First-principles data

LAK on r2SCAN geometries predicts that B-doped In₂O₃ (Ia-3, 9.5×10²⁰ cm⁻³, 3.12% of In sites substituted) (periodic supercell, dopant charge state q = 0, site next to 6 O, undoped r2SCAN cell parameters, site point group 1, SOC not included) (remark: the same calculation in HSE06 missed its lab check; another form is close in energy, and other methods may prefer it; other states lie between the host-like edges) has a theoretical energy gap change due to doping, between the band edges of host character of 0.004 eV.

LAK on r2SCAN geometries predicts that InP (F-43m) with N on 1.56% of the P sites (3.1×10²⁰ cm⁻³) (periodic array of neutral dopants, at the undoped r2SCAN+rVV10 lattice, no spin-orbit coupling) (remark: the same calculation in HSE06 missed its lab check) has a theoretical energy gap change due to doping, between the band edges of host character of -0.350 eV.

LAK on r2SCAN geometries gives AlAs (F-43m) with C on 3.12% of the As sites (6.8×10²⁰ cm⁻³) (periodic array of neutral dopants, at the undoped r2SCAN lattice, no spin-orbit coupling) (remark: the same calculation in HSE06 missed its lab check) a theoretical energy gap change due to doping, between the band edges of host character of -0.031 eV.

LAK on r2SCAN geometries gives Si3Ge (P-4m2) with P on 0.521% of the Si sites (1.9×10²⁰ cm⁻³) (ordered alloy, periodic array of neutral dopants, site beside 4 Si, at the undoped r2SCAN lattice, site symmetry -42m, no spin-orbit coupling) (remark: the same calculation in HSE06 missed its lab check; another form is close in energy, and other methods may prefer it) a theoretical energy gap change due to doping, between the band edges of host character of -0.006 eV.

DFT-r2SCAN predicts that AlAs (F-43m) at 6.25% Te occupancy of the As site (1.4×10²¹ Te atoms per cm³) (neutral dopants arranged periodically, fixed undoped r2SCAN cell, without spin-orbit interaction) (remark: the same calculation in HSE06 missed its lab check) has a theoretical energy gap change due to doping, between the band edges of host character of 0.007 eV.

TASK on r2SCAN geometries predicts that In2O3 (Ia-3) with S on 4.17% of the O sites (1.9×10²¹ cm⁻³) (periodic array of neutral dopants, at the undoped r2SCAN lattice, no spin-orbit coupling) (remark: the same calculation in HSE06 missed its lab check; other states lie between the host-like edges) has a theoretical energy gap change due to doping, between the band edges of host character of 0.150 eV.

LAK on r2SCAN geometries predicts that Si3Ge (P-4m2) with V on 2.08% of the Si sites (7.5×10²⁰ cm⁻³) (ordered alloy, periodic array of neutral dopants, site beside 2 Si and 2 Ge, at the undoped r2SCAN lattice, site symmetry mm2, no spin-orbit coupling) (remark: not checked against measurements; another form is close in energy, and other methods may prefer it; other states lie between the host-like edges) has a theoretical energy gap change due to doping, between the band edges of host character of 0.214 eV.

TASK on r2SCAN geometries gives GaAs (space group F-43m) doped with 3.4×10²⁰ cm⁻³ Y occupying 1.56% of the Ga sublattice (neutral dopants arranged periodically, fixed undoped r2SCAN cell, without spin-orbit interaction) (remark: the same calculation in HSE06 missed its lab check) a theoretical energy gap change due to doping, between the band edges of host character of 0.040 eV.